Simulation summary

* RuCu3Al8 (Pm-3m), Li substituting for Cu, 1 in 6: r2SCAN meta-GGA substitution energy 1.3 eV